crystal  space group  functional  result
TiMo2S4  C2/m, No. 12  HSE  computed minimum direct band gap 0.33 eV
LaRhBi  P-62m, No. 189  r²SCAN  computed Eg (with SOC) 0.00 eV
MnW2Se2S4  Pc, No. 7  r²SCAN+rVV10  formation energy -0.8 eV per atom
K2LiScP2  Ibam  r²SCAN+rVV10  ⟨V_Bader⟩(K) 23.1 Å³; ⟨V_Bader⟩(Li) 4.0 Å³; ⟨V_Bader⟩(Sc) 12.0 Å³; ⟨V_Bader⟩(P) 44.2 Å³
hexagonal LiZnSb  P63mc  r²SCAN  mn* parallel to the (001) plane 0.22 m0; electron effective mass along the c axis 0.74 m0
PbAlO(BO3)  Pbcn  r²SCAN  average electron effective mass 0.69 m0
Rb4KHg3F12  Im-3m, No. 229  r²SCAN  number of electrons in occupied 4p states per Rb atom 6.0; occupied Rb 4p band center relative to the Fermi level -9.11 eV; number of electrons in occupied 3p states per K atom 6.0; occupied K 3p band center relative to the Fermi level -10.73 eV; number of electrons in occupied 5d states per Hg atom 9.8; occupied Hg 5d band center relative to the Fermi level -4.68 eV
C25H20Cl4O8S4Si  I-4  r²SCAN+rVV10  volume per atom 12 A^3/atom